Simulation summary

- scandium nickel tin germanide (Sc4Ni6Sn3Ge) (Pm): DFT (r2SCAN) electronic density of states near the Fermi level (within about 0.4 eV) 0.636 states/eV per atom, enthalpy of mixing ΔH_mix from the R3m end members Sc2Ni3Sn2 and Sc2Ni3Ge2 9.024 meV/atom
- Pd-Ag-Zn compound Pd3AgZn (C2/m), lithium replacing silver, 1-in-6 replacement: DFT (r2SCAN) unit cell dimension a 14.76 Å, lattice parameter b 2.865 Å, length of lattice vector c 7.269 Å, mean dopant–neighbour distance over the 12 closest atoms 2.811 Å, volume change per atom -0.764 %
- Sc-Rh-Pd-Zn compound Sc4Rh2PdZn (R-3m): DFT (r2SCAN) unit cell dimension a 4.602 Å, length of lattice vector c 22.67 Å
- Mg-Ga-Sn compound Mg4GaSn (P4/mmm): DFT (r2SCAN) electronic density of states near the Fermi level (within about 0.4 eV) 0.328 states/eV per atom, polycrystalline shear modulus in the Voigt-Reuss-Hill approximation 28.23 GPa, polycrystalline Young's modulus (Hill) 70.33 GPa, elastic stiffness c11 83.20 GPa, elastic stiffness c12 23.55 GPa, elastic stiffness c13 30.14 GPa
- CuMn2As2O8 (P-1), neutral missing oxygen atom (site 4 of 4), supercell of 26 atoms: DFT (LDA) (remark: doubtful: the cells may be in different spin or electronic states, so their differences needn't come from the stated change) total spin magnetic moment of the cell 18 Bohr magnetons
- Ga2SeS (R3m), nanosheet, 1L: rev-vdW-DF2 electron effective mass m* 0.19 m_e
- iron diantimonide (FeSb2) (Pnnm), (001) surface plane, t_film = 4.7 Å: DFT (r2SCAN) net spin moment 0.65 μB per atom
- PtNi3 (R-3m), (10-10) surface, 4.5 Å film: DFT (r2SCAN) mean nearest-neighbour distance 2.420 Å, geometric slab thickness excluding atomic radii 3.509 Å, shortest interatomic distance 2.338 Å
- barium zinc titanium selenide (BaZnTiSe4) (P4/nbm), (100) surface plane, t_film = 12.2 Å: DFT (LDA) (remark: doubtful: it includes the strain energy of another functional's geometry) specific surface energy 0.35 J/m2
- Co-Ag-Al compound CoAg4Al3 (R3m), neutral missing cobalt atom, 32-atom supercell, elemental reference states: DFT (r2SCAN) (remark: doubtful: it includes the strain energy of another functional's geometry) E_f 1.28 eV
- Al2PAs (I-42d), (110) surface plane, t_film = 9.8 Å: hybrid DFT (HSE06) electron affinity 4.46 eV
- Sc-Fe-Ru-Sn compound Sc12FeRu17Sn6 (P-31m): TM electronic density of states near the Fermi level (within about 0.4 eV) 0.711 states/eV per atom, spin polarization near the Fermi level -4.66 %, largest local spin magnetic moment μ_spin 2.357 Bohr magnetons